Simulation summary

Q: What does SevenNet-0 (machine-learned potential) give for cubic PdCuZn2 (Fm-3m, no. 225)?
A: The lowest optical phonon at the zone centre (negative if imaginary) is 97.54 cm⁻¹.

Task: estimate the GGA-PBEsol result for tetragonal Mg2Y6Ga3Si (I4mm, no. 107) (-2.4% biaxial strain in the (001) plane, other dimensions held).
Answer: density of states within about 0.4 eV of the Fermi level 0.626 states/eV per atom, energy relative to the unstrained cell 11.68 meV/atom and mean in-plane stress, positive in tension -3.560 GPa